Simulation summary

* Al$_2$ZrO$_5$ (space group Cmcm), -0.5% equibiaxial strain in (001): HSE06 computed energy band gap 6.48 eV